Calculated properties

| formula | space group | case | method | average nearest-neighbor outward relaxation at the defect site [Å] | maximum change in position of a host atom [Å] |
|---|---|---|---|---|---|
| Ag3Au | P-6m2, No. 187 | neutral Au vacancy (VAu), 36-atom cell | GGA-PBEsol | -0.045 | 0.056 |